{"formula": "InSe", "case": "sheet", "xc": "PET-OMat-S (machine-learned potential)", "minimum optical phonon frequency ω_min at the Γ point (imaginary modes negative) [cm⁻¹]": 61.72}
{"formula": "Pb2TiTaO6", "sg": "P4/mmm", "case": "on the lattice of Ba2TiTaO6", "xc": "PBEsol", "near-Fermi-level density of states (DOS, window half-width ≈ 0.2 eV) [states/eV per atom]": 0.315, "DOS spin polarization near EF [%]": 16.44, "maximum spin magnetic moment on a single atom [Bohr magnetons]": 0.308}
{"formula": "1T-platinum ditelluride", "xc": "LDA (VWN)", "near-Fermi-level density of states (DOS, window half-width ≈ 0.2 eV) [states/eV per atom]": 0.431, "average electron speed at the Fermi level [10⁵ m/s]": 5.592}
{"formula": "DyFe2CoGa2", "sg": "P6/mmm, hexagonal", "xc": "PBE", "cell parameter a [angstrom]": 8.854, "lattice constant c [angstrom]": 4.074}